{"compound": "cristobalite-like germanium diselenide", "space_group": "I-42d", "system": "interstitial arsenic (As_i)", "method": "r²SCAN+rVV10", "remark": "this charge state isn't settled", "shortest As–Se bond length, q = +3 [angstrom]": 2.62, "shortest As–Se bond length, q = +1 [angstrom]": 2.40}
{"compound": "rhombohedral Bi2Se3", "space_group": "R-3m", "system": "interstitial As", "method": "r²SCAN+rVV10", "shortest As–Se bond length, q = +3 [angstrom]": 2.69, "shortest As–Se bond length, q = -1 [angstrom]": 2.34}